Calculations on the reaction HF(g) → HF(surface, split or whole) on hydroxylated anatase TiO2(001) with 4.7 terminal OH/nm² after adsorption of 3.1 HF/nm² (1.28 nm² supercell) with r²SCAN+rVV10 (remark: not checked against measurements) yield an average ΔE of reaction over the coverage range from zero to the present coverage of -1.30 eV and a mean reaction energy between 1.6 nm⁻² and this coverage of -1.30 eV. With rev-vdW-DF2//r²SCAN+rVV10, we obtain for the reaction O(surface) + 2 HF(g) → 2 F(surface) + H2O(g) on formerly bare MgO(100) after exchanging 8.5 O per nm² for F at 2 F per O (1.41 nm² supercell) (remark: not checked against measurements; a rebuilt layer, which a real surface needn't reach) an average ΔE of reaction over the coverage range from zero to the present coverage of -2.17 eV and a mean reaction energy between 5.7 nm⁻² and this coverage of -2.23 eV. Calculations on the reaction N(surface) + 3/2 F2(g) → 3 F(surface) + 1/2 N2(g) on rearranged form of bare β-Si3N4(0001), after replacing 5.3 N per nm² by 3 F each (1.50 nm² cell) with RPBE//r²SCAN+rVV10 (remark: not checked against measurements; a rebuilt layer, which a real surface needn't reach; its edge-sharing tetrahedra may be unusually reactive) yield an average ΔE of reaction over the coverage range from zero to the present coverage of -11.99 eV. Calculations on the reaction HF(g) → HF(surface, split or whole) on hydroxylated monoclinic ZrO2 (-111) surface with 4.5 bridging OH/nm², after uptake of 4.5 HF/nm² (1.33 nm² supercell) with HSE06//r²SCAN+rVV10 (remark: not checked against measurements; a rebuilt layer, which a real surface needn't reach) yield an average ΔE of reaction over the coverage range from zero to the present coverage of -1.60 eV and a mean reaction energy between 3.0 nm⁻² and this coverage of -1.56 eV. Calculations on the reaction OH(surface) + 1/2 F2(g) → F(surface) + 1/2 O2(g) + 1/2 H2(g) on hydroxylated rutile SnO2(110), with 4.7 terminal OH and 4.7 bridging OH per nm², after replacing 2.3 OH per nm² by F (1.29 nm² supercell) with HSE06//r²SCAN+rVV10 (remark: not checked against measurements; sensitive to the slab's thickness) yield an average ΔE of reaction over the coverage range from zero to the present coverage of -0.55 eV. With r²SCAN+rVV10, we obtain for the reaction HCl(g) → HCl(surface, split or whole) on hydroxylated wurtzite ZnO(0001), with 5.6 bridging OH per nm², after adsorbing 1.8 HCl per nm² (1.08 nm² cell) (remark: not checked against measurements; a rebuilt layer, which a real surface needn't reach; the polar slab has an unscreened field) an average ΔE of reaction over the coverage range from zero to the present coverage of -2.40 eV and a mean reaction energy between 0.9 nm⁻² and this coverage of -2.38 eV. Calculations on the reaction 1/2 H2(g) → H(surface) on H-adsorbed a-InGaZnO4 (surface density 3.4 H nm⁻², no preadsorbed species) (1.16 nm² supercell) with r²SCAN+rVV10 (remark: not checked against measurements; a rebuilt layer, which a real surface needn't reach; one patch of a glass that a learned potential made) yield an average ΔE of reaction over the coverage range from zero to the present coverage of -0.84 eV. Calculations on the reaction O(surface) + 2 HF(g) → 2 F(surface) + H2O(g) on restructured surface of fluorine-containing amorphous SiO2 following exchange of 4.1 oxygen atoms per nm² for 2 F apiece (1.45 nm² supercell) with RPBE//r²SCAN+rVV10 (remark: not checked against measurements; a rebuilt layer, which a real surface needn't reach; one patch of a glass that a learned potential made) yield an average ΔE of reaction over the coverage range from zero to the present coverage of -0.85 eV and a mean reaction energy between 2.8 nm⁻² and this coverage of -0.79 eV. Calculations on the reaction O(surface) + F2(g) → 2 F(surface) + 1/2 O2(g) on α-MoO3(010) (initially bare) after replacement of 3.1 O/nm² with 2 F per O (1.29 nm² supercell) with r²SCAN+rVV10 (remark: not checked against measurements; a rebuilt layer, which a real surface needn't reach; the slab may be too thin) yield an average ΔE of reaction over the coverage range from zero to the present coverage of -3.55 eV. With r²SCAN+rVV10, we obtain for the reaction 1/2 H2(g) → H(surface) on initially bare Ir(111), after adsorbing 5.2 H per nm² (0.76 nm² cell) (remark: this method missed its lab check) an average ΔE of reaction over the coverage range from zero to the present coverage of -0.60 eV and a mean reaction energy between 3.9 nm⁻² and this coverage of -0.54 eV. With RPBE//r²SCAN+rVV10, we obtain for the reaction N(surface) + 3 HF(g) → 3 F(surface) + NH3(g) on AlN(10-10), with one F on each top Al and one H on each top N, after replacing 2.2 N per nm² by 3 F each (0.93 nm² cell) (remark: not checked against measurements; a rebuilt layer, which a real surface needn't reach) an average ΔE of reaction over the coverage range from zero to the present coverage of -1.70 eV and a mean reaction energy between 1.1 nm⁻² and this coverage of -1.43 eV. Calculations on the reaction HCl(g) → Cl(surface) + 1/2 H2(g) on Mo(100) + 10.1 Cl/nm² (adsorbed on the bare surface) (0.79 nm² supercell) with rev-vdW-DF2//r²SCAN+rVV10 (remark: r2SCAN+rVV10 missed its lab check; r2SCAN+rVV10's magnetism here may be an artefact) yield an average ΔE of reaction over the coverage range from zero to the present coverage of -1.97 eV.